Calculated properties

Crystal, Symmetry, Case, Theory, Remark, Result
tetragonal Cl4 Cs2 Se1 Zr1, "P4mm, No. 99", -, HSE06 hybrid DFT, -, calculated bandgap 3.09 eV
rhombohedral Cr1 Li1 Se2, "R-3m, No. 166", -, HSE06 hybrid DFT, -, calculated bandgap 1.57 eV
cubic Be2 W1, "Fd-3m, No. 227", -, DFT (PBEsol), -, magnetization M 0.00 Bohr magnetons per atom
Dy2Sc3S6, C2/c, -, r2SCAN meta-GGA, 4f moments left out, magnetization M 0.00 Bohr magnetons per atom
tetragonal In2 Mg2 Pd1, "P4mm, No. 99", "wavelength: 633, thickness: 10", r2SCAN meta-GGA, -, CIELAB yellow-blue coordinate b* 1; chroma 1; solar-weighted absorptance of a planar surface 15 %; daylight transmittance at a film thickness of 10 nm 19 %; spectral width of the hyperbolic region 0.00 eV; variation of reflectance R with polarisation at 633 nm 1 points
cubic Fe3 Ga1 H1, "Pm-3m, No. 221", -, r2SCAN meta-GGA, -, root-mean-square Fermi speed ⟨v_F²⟩^(1/2) 5.60 10⁵ m/s; difference in squared plasma frequency (majority spin minus minority spin) 17.8 eV²
tetragonal Hg1 I4 Na2, "I-42m, No. 121", -, DD-r²SCANH with spin-orbit coupling, -, excess of the smallest direct bandgap over the fundamental bandgap at the DD-r2SCANH level 0.01 eV
rock-salt ScBi, Fm-3m, -, r2SCAN meta-GGA, -, cell volume per atom 27.1 Å3/atom
tetragonal Br4 Cs2 I2 Pd1, "I4/mmm, No. 139", -, r²SCAN+rVV10, -, "electron DOS mass 0.506 m₀; m*e along the lightest axis 0.069 m₀; heaviest principal electron mass 1.62 m₀; energy of the next band above the CBM at the same k-point, relative to the CBM 0.84 eV; valence-band DOS effective mass 4.23 m₀; mh* along the lightest direction 1.077 m₀"
orthorhombic As2 Pt1 Rb2, "Cmcm, No. 63", -, r²SCAN+rVV10, -, lowest zone-center optical phonon frequency 32 cm-1; highest phonon frequency at Γ with the non-analytical term correction 292 cm-1
TlNbOBr4, C2, -, r²SCAN+rVV10, -, energy separation between the highest and second-highest valence bands at the VBM k-point 0.73 eV; smallest splitting between the lowest and next conduction bands near the conduction band minimum 2.04 eV; minimum splitting between the top two valence bands near the VBM 0.63 eV; mean conduction-band effective mass parallel to the layers 0.70 m₀
cubic Al1 Ba1 Pt1, "P213, No. 198", -, r2SCAN meta-GGA, -, magnetization M 0.00 Bohr magnetons per atom
triclinic Hg1 O3 V1, "P-1, No. 2", -, "r²SCAN, of the electrons alone, at long wavelengths", -, n_max − n_min 0.462; refractive index (RI) 2.406
orthorhombic Al1 Hg1 S2, "Amm2, No. 38", -, r²SCAN+rVV10, -, ΔEf -0.82 eV/atom
orthorhombic Os1 P1 Sb1, "Pmn21, No. 31", -, r²SCAN+rVV10, without LO-TO splitting, maximum zone-center phonon frequency (no LO-TO splitting) 455 cm-1
orthorhombic LiMgN, -, -, r2SCAN meta-GGA, -, "electron DOS mass 0.57 m₀; m*e along the lightest axis 0.35 m₀; heaviest principal electron mass 0.45 m₀; energy of the next band above the CBM at the same k-point, relative to the CBM 0.04 eV; valence-band DOS effective mass 3.03 m₀; mh* along the lightest direction 0.84 m₀"